DFT results

The (010) surface of LaCO in C2/m (7.9 Å film) was studied in HSE06@PBE, where its calculated energy gap equals 4.48 eV.
A substitutional manganese impurity at the tungsten site in ZnWO4 in P2/c (1 in 4) was studied in DFT-HSE06, where its a equals 4.659 Å, its b equals 5.699 Å, its c equals 4.933 Å, its ⟨d⟩ from the doped site to its 6 NNs equals 1.874 Å and its relative change in mean atomic volume equals -1.173 %.